formula  symmetry  case  theory  remark  result
dissociation of adsorbed Al(C2H5)3 into adsorbed Al(C2H5)2 and C2H5 on the Al/Sc-terminated Al3Sc(111) surface bearing 3.4 N(CH3)2 per nm²  -  surface cell area 1.16 nm²  RPBE//rev-vdW-DF2  the layer rearranges into a higher form than its reference, and a lower one may exist; the reactant is unbound in this method, so this means little  activation barrier from the adsorbed reactant 2.41 eV
otherwise unpassivated GaP(110) surface  -  reaction AsHC(CH3)3* → AsH* + H* + CH2C(CH3)2(g) (β-hydride elimination; the group's β H atom goes to a surface P atom that is bonded to its site) at two bonded surface atoms (Ga-AsHC(CH3)3 and P-H), 1.25 nm² surface cell  r2SCAN+rVV10  -  length of the new H-P bond in the product 1.42 Å
reaction 7/2 [Al(N(CH3)2)3]2(g) + ZrI4(g) → ZrAl3(s) + 4 Al(N(CH3)2)2I(g) + 13 CH3NCH2(g) + 13/2 H2(g)  -  -  rev-vdW-DF2  this method missed its lab check, putting depositions too far uphill  electronic reaction energy 24.50 eV; reaction free energy with each gas at 1 bar (200 °C) 7.31 eV; reaction free energy with each gas at 1 bar (300 °C) 4.25 eV; reaction free energy with each gas at 1 bar (400 °C) 1.19 eV
4H-silicon carbide  #186  (C_i + S_C) complex, at the h site of C, total magnetic moment 0 μ_B for q = +2 and 1 μ_B for q = +1  DD-r2SCAN  it has rearranged away from the named sites; the pair isn't bound at some charges; other motions may carry the capture; the carrier changes its orbital on the way; such barriers missed their lab check, and real ones can be far lower  Marcus capture barrier (electron capture at charge +2) 0.61 eV
cell of 16 SrO formula units in the NaCl structure with 4 Be substituting for Sr  -  monodomain at 0 K and constant strain, one unstressed quasi-random configuration, SG P1, pseudocubic lattice parameters a ≤ b ≤ c  DFT (PBEsol)  the same calculation in r2SCAN+rVV10 missed its lab check  mean static permittivity 12.8; static permittivity along a 11.2; static permittivity along b 13.9; static permittivity along c 13.4
bare (001) surface of monoclinic WO3  -  reaction ZnEt2 → ZnEt* + Et* (dissociative adsorption), 1.08 nm² surface cell  r2SCAN+rVV10  crowded by its periodic images  zero-point correction to the adsorption energy before reaction 0.02 eV
hydroxylated anatase TiO2(001), with 4.7 terminal OH per nm²  -  reaction O-H* + Ti(C5Me5)(OMe)3 → O-Ti(OMe)3* + C5Me5H (first ligand exchange), 1.28 nm² cell  transition-state theory on HSE06-D3(BJ)//r2SCAN+rVV10  r2SCAN+rVV10 missed its lab check on barriers; a barrierless path may exist; a lower path may exist  log10 of the rate constant of crossing the barrier in s⁻¹ (from the adsorbed state, 100 °C) -7.7; log10 of the rate constant of crossing the barrier in s⁻¹ (from the adsorbed state, 200 °C) -3.3; log10 of the rate constant of crossing the barrier in s⁻¹ (from the adsorbed state, 300 °C) -0.4; log10 of the rate constant of crossing the barrier in s⁻¹ (from the adsorbed state, 400 °C) 1.6
phosphorus substituting for silicon with added hydrogen close to the interface between Si4O5N2 and Si(001)  -  distance from interface 1 into the Si: 3.5 Å  hybrid DFT (HSE06)  one site in one model; its depth differs with its charge; not checked against measurements  binding energy (positive if bound) relative to a free H atom (Fermi level at the VBM of Si) 1.68 eV; binding energy (positive if bound) relative to a free H atom (Fermi level at mid-gap of Si) 1.57 eV; binding energy (positive if bound) relative to a free H atom (Fermi level at the CBM of Si) 2.13 eV
In-Ga-Zn oxide (amorphous, 2:1:3 metal atomic ratio)  -  O atom (bonded to 1 In and 2 Zn; to 1 In and 3 Zn without the defect; 3.28 Å from the defect) at interstitial H (charge -1; as H on metal; nearest metals Zn at 1.7 Å, In at 1.9 Å, Zn at 2.9 Å, Zn at 3.4 Å and Ga at 3.5 Å)  DFT (r2SCAN)  not checked against measurements; a learned potential made the glass; usually not the lowest form at this charge; includes a lasting rearrangement of the glass; without the cell's charged background, about 0.2 eV higher per unit of positive charge; with the core hole its sign may differ  initial-state O 1s binding-energy shift (relative to its element's mean in the defect-free film) -0.93 eV; initial-state O 1s binding-energy shift (relative to the same atom without the defect) -0.25 eV
Ta (tantalum metal)  #229  W replacing Ta at a ⟨100⟩ dislocation of edge character, b = ⟨100⟩, ξ ∥ ⟨011⟩, (011) glide plane, defect repeated periodically every 9.3 Å along the line  RPBE on PBEsol geometries  the same calculation in r2SCAN missed its lab check  binding energy to the dislocation (positive if they attract) 0.17 eV
amorphous InGaZnO4 (cooled at 3 K/ps)  -  Ga atom (neighbours O at 1.80, 1.84 and 1.91 Å; H at 1.59 Å; nearest metal Ga at 3.02 Å; 1.59 Å from the defect) at an O vacancy with one H 3.4 Å away (charge -1; as H on metal; the missing O was bonded to 2 Ga and 2 Zn; the metals nearest to the vacant site are Zn at 1.3 Å, Zn at 1.6 Å, Ga at 2.3 Å, In at 2.8 Å and Ga at 3.2 Å)  LAK on r2SCAN geometries  such values missed their lab check; a learned potential made the glass; it may ionize in a larger cell; metals trap two of the electrons, and in HSE06 such forms are almost never as stable as charge +1  quadrupole coupling C_Q of ⁷¹Ga 20.4 MHz; field-gradient asymmetry η 0.47
N vacancy with added OH near the interface of Al2O3 on GaN(0001)  -  Ga-face GaN(0001)/Al2O3, interface no. 1, 1.5 Å on the GaN side  DFT (r2SCAN)  one site in one model; the defect moves or rebonds away from this site; includes a wider rearrangement of the stack; a lower state of another sort isn't counted; the passivant doesn't stay bonded at the defect; not checked against measurements  binding energy (positive if bound) relative to a free OH radical (Fermi level at the VBM of GaN) 2.94 eV
hydroxylated α-cristobalite SiO2(101) (single silanols, 4.9 OH/nm²)  -  band of the scissor of CH2 bonded to C and Mo (one mode per cell) at the reacting site after the step O-MoCl4* + BEt3 → O-MoEtCl3* + BEt2Cl (earlier: MoCl5 binds at O-H and loses Cl as HCl), cell area 1.6 nm²  rev-vdW-DF2  such values missed their lab check in r2SCAN+rVV10; the product may have lower forms  harmonic wavenumber 1404 cm-1
HN(CH3)2 adsorbed on Al-terminated γ-TiAl(110) precovered with 17.5 Al per nm²  -  surface cell area 1.37 nm²  r2SCAN+rVV10//rev-vdW-DF2  the same calculation in rev-vdW-DF2 missed its lab check on clean surfaces; the slab's lower magnetic state isn't used  adsorption energy (negative if bound) -1.23 eV; change in adsorption energy from the clean surface (positive if weaker) 0.03 eV
wurtzite gallium(III) nitride  #186  (Si_Ga + Mn_Ga) complex, charge +1, spin 2, about Cs symmetry, nucleus: Ga with 4 N at 1.93 to 2.01 Å, 3.13 Å from the atom with the most spin, mean of 2 alike  PBEsol on HSE06 geometries  the isotropic part lacks core polarization  isotropic ⁶⁹Ga hyperfine coupling a 14.9 MHz; axial ⁶⁹Ga hyperfine coupling b (A∥ = a + 2b) 0.83 MHz
bare Rh(111)  -  band of the C-O stretch of CO bonded to three Rh (one mode per cell) at the reacting site after the step CoCp(CO)2 → Co(C5H5)(CO)* + CO*, 1.0 nm² cell  r2SCAN+rVV10  such values missed their lab check in r2SCAN+rVV10; the product may have lower forms  harmonic wavenumber 1744 cm-1; harmonic wavenumber with D in place of H 1744 cm-1
GaAlAs2 (P-4m2) with Zn on 6.25% of the Ga sites (6.8×10²⁰ cm⁻³)  -  ordered alloy, periodic array of neutral dopants, at the undoped r2SCAN lattice, no spin-orbit coupling  LAK on r2SCAN geometries  not checked against measurements  Fermi level below the valence band edge 0.179 eV; Fermi level below the conduction band edge 1.967 eV
Mo(110) surface with a 1/2 ML (2×1) oxygen overlayer in threefold sites  -  C atom (in C6H6, which has no bond to the surface; bonded to H and 2 C; one of 6 alike) of reacted (benzene)(1,3-cyclohexadiene)ruthenium (split into C6H8Ru (on Mo and O) and C6H6 (with no bond to the surface)), surface concentration Γ = 0.89 nm⁻²  r2SCAN ΔSCF on r2SCAN+rVV10 geometries  not checked against measurements; other products may be lower  initial-state part of the C 1s shift (relative to C bonded to H, 2 C and Ru in gaseous Ru(C6H6)(chd), a mean over 6 such atoms, after adding the adsorbate-free surface's work function) 0.58 eV
adsorbed CH3O → adsorbed HCHO + adsorbed H on θ-CuAl2(101) with Al/Cu termination  -  -  optB88-vdW//rev-vdW-DF2  not checked against measurements  reaction energy (each species adsorbed separately) 0.68 eV
(010)-oriented β-Ga2O3 with a hydroxylated surface (terminal OH: 5.8 × 10¹⁴ cm⁻², bridging OH: 5.8 × 10¹⁴ cm⁻²)  -  C atom (in C11H25HfN3; bonded to 3 H and N; C-N 1.45 Å; one of 5 alike) of reacted HfCp(NMe2)3 (turned into C11H25HfN3 (with H2 from the slab, on O)), surface concentration Γ = 0.73 nm⁻²  r2SCAN+rVV10  other products may be lower  shortest bond length C-H 1.10 Å; longest bond length C-H 1.11 Å; height above the adsorbate-free surface's top heavy atom 2.9 Å
baddeleyite-type hafnia  -  (Si_Hf + Nb_Hf) complex, charge -1, spin 1, about C1 symmetry, nucleus: Nb with 7 O at 2.10 to 2.31 Å, part of the defect and with the most spin  hybrid DFT (HSE06)  transition-metal guests' couplings missed their lab check; much of the isotropic part may be the PAW potential's error; the PAW potential put a test molecule's isotropic part far off; the orbital term is left out, and may be large  isotropic ⁹³Nb hyperfine coupling a -238 MHz
RuSi (ruthenium monosilicide)  #221  Cr dissolved, rich limits from the elemental reference phases or the onset of spontaneous vacancy formation, neglecting secondary compound phases  optB86b-vdW on r2SCAN geometries  not checked against measurements; this route is in doubt  equilibrium activation energy of diffusion as an interstitial, from its most stable site (Ru-rich) 6.22 eV; equilibrium activation energy of diffusion as an interstitial, from its most stable site (Si-rich) 6.82 eV
non-crystalline In-Ga oxide of metal composition In:Ga = 1:2  -  In atom (neighbours O at 2.07, 2.08, 2.11, 2.12 and 2.26 Å; nearest metal Ga at 3.02 Å; 2.19 Å from the defect) at an O vacancy (charge +2; the missing O was bonded to 2 In and 1 Ga; nearest metals Ga at 2.1 Å, In at 2.2 Å, In at 2.4 Å, Ga at 2.9 Å and Ga at 3.4 Å)  r2SCAN ΔSCF  not checked against measurements; a learned potential made the glass; without the cell's charged background, about 0.2 eV higher per unit of positive charge  core-level In 3d binding-energy shift (relative to its element's mean in the defect-free film) -0.05 eV
Mg-substituted polar orthorhombic ZrO2 with Mg on 6.25% of cation sites and 3.12% of the O sites vacant to compensate it  -  +2% biaxial strain relative to the polar phase's (001) plane, lowest-energy orientation for this phase, one Zr30Mg2O62 SQS cell  r2SCAN+rVV10  not checked against measurements  shortest edge of the pseudocubic cell 5.011 Å; middle edge of the pseudocubic cell 5.168 Å; longest edge of the pseudocubic cell 5.344 Å
non-crystalline Na2Si2O5  -  reaction Si-O + HF → Si-F + H-O of one molecule with one Si-O bond, representative scissile bond of 1.61 Å, attacked Si center 4-fold coordinated by O, departing O 2-fold by Si with a bond angle of 162°  transition-state theory on r2SCAN+rVV10  not checked against measurements; a learned potential made the glass; other bonds change too; may be several orders of magnitude too high; the search is unsure in glasses with a metal; leaves out any barrier to the bond's final parting; a higher saddle may lie on the way; no tunnelling or back reaction  log10 of the rate per bond in s⁻¹ (in equilibrium with the gas at 1 bar, 25 °C) -8.5
wurtzite AlN alloyed with Ca and Ge at 16.7% and 16.7% of the cation sites, respectively  -  fully relaxed, one Al32Ca8Ge8N48 SQS, lowest unconstrained polarization switching pathway found for 48 f.u.  r2SCAN+rVV10  -  volume per cation site (at the transition state) 23.29 Å³; c/a ratio (at the transition state) 1.609; theoretical band gap (at the transition state) 2.11 eV
pristine (10-10)-oriented slab of wurtzite-phase ZnO  -  Cl atom (bonded to 2 Zn of the surface) of reacted SiMe3Cl (split into C3H9Si (on O) and Cl (on Zn)), surface concentration Γ = 0.75 nm⁻²  r2SCAN ΔSCF on r2SCAN+rVV10 geometries  its lab check passed, but had no case like this; other products may be lower  core-level Cl 2p3/2 binding energy (from the vacuum level of the adsorbate-free surface, calibrated to one measured line) 203.73 eV
wurtzite aluminum nitride  -  Cr_Al defect, N↑ − N↓ equivalent to 3 μB at q = 0 and 4 μB at q = -1  DFT (r2SCAN)  such values missed their lab check  emission width at 0 K (electron capture at charge 0) 0.57 eV; emission width at 0 K (hole capture at charge -1) 0.56 eV
product complex of the gas-phase ligand exchange Co(acac)2 + SiH(CH3)3 → CoH(acac) + Si(CH3)3(OC(CH3)(CHC(CH3)(O)))  -  quartet; acac: acetylacetonate  ωB97X-D3(BJ)  -  entropy at 298 K and 1 bar relative to the separated reactants -156.3 J/(mol K); total Hirshfeld charge on the first reactant's atoms 0.01 e; net spin population on the first reactant's atoms 2.92
Pd2Al3  #164  freestanding (10-10) thin film (t = 3 nm), 25 atomic planes, both outermost planes Al, [1-210] transport at 300 K  RPBE on rescaled r2SCAN geometries  not checked against measurements  ballistic conductance per width (Fermi level shifted by -0.2 eV) 19.7 G₀/nm; ballistic conductance per width (Fermi level shifted by -0.1 eV) 19.5 G₀/nm; ballistic conductance per width (Fermi level shifted by +0.1 eV) 19.0 G₀/nm; ballistic conductance per width (Fermi level shifted by +0.2 eV) 20.3 G₀/nm
TiSi2 (titanium disilicide)  #63  Rh dissolved, rich limits from the elemental reference phases or the onset of spontaneous vacancy formation, neglecting secondary compound phases  RPBE on r2SCAN geometries  not checked against measurements  equilibrium activation energy of diffusion as an interstitial, from its most stable site (Ti-rich) 4.75 eV; equilibrium activation energy of diffusion as an interstitial, from its most stable site (Si-rich) 4.07 eV
Ta4N3  #139  Al_i migration, NaCl-derived structure with ordered structural vacancies  optB86b-vdW on r2SCAN geometries  not checked against measurements  migration barrier (within the (001) plane) 3.12 eV; upper bound on the migration barrier (in all three dimensions) 4.31 eV; solution energy at the highest saddle (against bulk Al) 8.71 eV